* ordered Si0.5Ge0.5 (C2/c): GFN1-xTB (tight binding) calculated band gap 0.31 eV [expt.: Si0.5Ge0.5 (alloy, amorphous): optical gap 1.45 eV (film, hydrogenated a-Si,Ge:H, about 50 at.% Ge, glow discharge, Tauc plot)]